Simulation summary

Crystal; Symmetry; Case; Method; Remark; Result
zircon-type LuVO₄; -; Ir_V, 1 in 6; HSE06; -; theoretical ε(lowest unoccupied) − ε(highest occupied) 2.045 eV
Mg2HfTi3O10; Cm; neutral O vacancy (site 4 of 10), 48-atom cell; HSE06; -; "average outward displacement of the defect's nearest neighbors -0.092 angstrom; maximum atomic displacement in the host lattice 0.093 angstrom"
SrScCuTe3; Cmcm; (110) surface, 4.0 Å film; PBEsol; -; surface energy 0.60 J m-2
monoclinic Fe₂Ir₅Ni₂; #12; (100) slab, 10.5 Å film; HISS; not the ground state; "density of electronic states g(E) within roughly 0.2 eV on either side of the Fermi level 0.333 states/eV per atom; spin polarization near the Fermi level -14.46 %; largest single-site spin moment (m_max) 3.515 μB"